Computed values

Task: estimate the PBE0-D3(BJ)/SMD//B3LYP-D4 result for aqueous hydrolysis of the Si–P bond in the SiF₃–PH₂ cluster model of P-doped Si (associative route in pure H₂O, 3 explicit waters in addition to the reactants) (remark: this method missed its lab check).
Answer: free-energy difference at 25 °C (first intermediate, an adduct, minus separated reactants) 13.0 kJ mol⁻¹, G(INT2, adduct) − G(separated reactants) at 25 °C 10.0 kJ mol⁻¹, Gibbs free energy change at 25 °C from the separated reactants to the third transition state (2 H transfers) 34.7 kJ mol⁻¹, free energy of adduct intermediate IM3 with respect to the isolated reactants at 25 °C 9.0 kJ mol⁻¹, Gibbs free energy of the fourth intermediate (adduct) relative to the separated reactants at 25 °C -22.3 kJ mol⁻¹ and Gibbs free energy of the 5th TS referenced to reactants at infinite separation, Si–P bond cleavage and H transfer, T = 25 °C -14.3 kJ mol⁻¹